{"compound": "SnSiO4", "space_group": "Cmmm, No. 65", "system": "biaxially strained by +1.5% in the (001) plane", "method": "PBE", "unit-cell parameter a [Å]": 6.423, "b-axis length [Å]": 6.603, "c lattice constant [Å]": 2.951, "calculated density [g/cc]": 5.593, "⟨dNN⟩ [Å]": 1.868, "shortest Sn–neighbor distance in the first coordination shell [Å]": 2.038}